Calculated properties

compound & space group & case & theory & result \\
\hline
NaNbO2 & #187 & - & DFT-r2SCAN & electron effective mass 1.37 m₀ \\
corundum-type Mg4Ta2O9 & #165 & gap: G0W0 & the Bethe-Salpeter equation (on r2SCAN's bands) & Bethe-Salpeter binding energy Eb of the first singlet exciton 1.221 eV; energy difference ΔE between the first non-dark singlet state and the lowest singlet state 24 meV; exciton singlet–triplet splitting 149.5 meV \\
Zn7Sb2 & #166 & - & r2SCAN+rVV10 & cell volume per atom 19.0 Å3/atom \\
Ac4PbBi3 & Pm-3m & - & r2SCAN+rVV10 & magnetization M 0.00 μB/atom \\
ZrMoTc2 & #225 & - & DFT-PBEsol & magnetization M 0.00 μB/atom \\
Nb3AsCl6 & #174 & - & r2SCAN+rVV10 & cell volume per atom 25.4 Å3/atom \\
NbSi2P4H & #194 & - & r2SCAN+rVV10 & magnetization M 0.00 μB/atom \\
Ge2TeSe & #8 & - & DFT-HSE06 & calculated minimum direct band gap 0.92 eV \\